r²SCAN-L predicts that a neutral Cl vacancy (1-fold site) in OsCl4 (space group Cmmm) (30-atom cell) has a net spin moment of the cell of 1 μB and a largest spin moment on one atom of 1.334 μB. r2SCAN gives KNaPdSe2 (space group No. 36) a hole mass (harmonic mean over directions) of 1.750 m_e. r²SCAN+SOC gives ordered Hf2.5Zr0.5AlC (space group No. 38) a calculated band gap of 0.0 eV. PBEsol gives a neutral Pd vacancy (site 1 of 3) in Sr2Pd4AuGa3 (space group P-4m2) (30-atom cell, from the pure elements) a formation energy of 1.4 eV.